When HgMnGa4S8 (space group P-4, no. 81) is calculated with r2SCAN meta-GGA, the Hg 5d PDOS per atom integrated over occupied states is 9.9, the VBM-referenced center of mass of the occupied Hg 5d partial DOS is -6.20 eV, the Mn 3d PDOS per atom integrated over occupied states is 5.3, the VBM-referenced center of mass of the occupied Mn 3d partial DOS is -2.26 eV, the Ga 4s PDOS per atom integrated over occupied states is 1.0 and the VBM-referenced center of mass of the occupied Ga 4s partial DOS is -7.59 eV.
We ran r2SCAN meta-GGA on HfPt12Sn3 (space group P4/mmm, no. 123) and found that its Sn 5p PDOS per atom integrated over occupied states is 2.5 and its centre of gravity of the occupied Sn 5p states with respect to the Fermi energy is -5.47 eV.
We ran r²SCAN+U on LaY3Cr4O12 (space group Pm, no. 6) and found that its Cr 3d PDOS per atom integrated over occupied states is 4.1, its VBM-referenced center of mass of the occupied Cr 3d partial DOS is -2.30 eV, its O 2p PDOS per atom integrated over occupied states is 5.0 and its VBM-referenced center of mass of the occupied O 2p partial DOS is -3.24 eV.
We ran r²SCAN+rVV10 on Y5Co2Te2 (space group Cmcm) and found that its Y 4d PDOS per atom integrated over occupied states is 2.1, its centre of gravity of the occupied Y 4d states with respect to the Fermi energy is -2.03 eV, its Co 3d PDOS per atom integrated over occupied states is 7.8, its centre of gravity of the occupied Co 3d states with respect to the Fermi energy is -2.27 eV, its Te 5s PDOS per atom integrated over occupied states is 1.7 and its centre of gravity of the occupied Te 5s states with respect to the Fermi energy is -12.47 eV.
We ran r2SCAN meta-GGA on Ba2Pt4CuSb3 (space group P-4m2, no. 115) and found that its Sb 5s PDOS per atom integrated over occupied states is 1.7, its centre of gravity of the occupied Sb 5s states with respect to the Fermi energy is -9.92 eV, its Sb 5p PDOS per atom integrated over occupied states is 3.7 and its centre of gravity of the occupied Sb 5p states with respect to the Fermi energy is -3.70 eV.
We ran r2SCAN meta-GGA on Sc6Ge2AsSe3 (space group C2/m) and found that its Sc 3d PDOS per atom integrated over occupied states is 1.8, its centre of gravity of the occupied Sc 3d states with respect to the Fermi energy is -2.82 eV, its Ge 4s PDOS per atom integrated over occupied states is 1.4, its centre of gravity of the occupied Ge 4s states with respect to the Fermi energy is -8.55 eV, its Ge 4p PDOS per atom integrated over occupied states is 3.4 and its centre of gravity of the occupied Ge 4p states with respect to the Fermi energy is -2.03 eV.
We ran r2SCAN meta-GGA on Ca2CoRh2Ir2B4 (space group Fmmm) and found that its B 2p PDOS per atom integrated over occupied states is 2.6 and its centre of gravity of the occupied B 2p states with respect to the Fermi energy is -3.82 eV.
We ran r²SCAN+rVV10 on C11H15LaO10 (space group P-1, no. 2) and found that its C 2p PDOS per atom integrated over occupied states is 2.5, its VBM-referenced center of mass of the occupied C 2p partial DOS is -5.22 eV, its O 2p PDOS per atom integrated over occupied states is 4.7 and its VBM-referenced center of mass of the occupied O 2p partial DOS is -4.10 eV.